Calculated properties

Calculations on Ti diffusion along the Σ13 symmetric tilt grain boundary of bcc Mo with boundary plane (431) and tilt axis [-111] with DFT (r2SCAN) (remark: this method missed its lab check) yield an Em of the substitutional Ti–Mo vacancy pair along [-111] of 1.47 eV, an Em of the substitutional Ti–Mo vacancy pair along [2-57] of 1.53 eV, an Em^[-111] (Ti interstitial/interstitialcy) of 1.02 eV and an Em^[2-57] (Ti interstitial/interstitialcy) of 1.24 eV.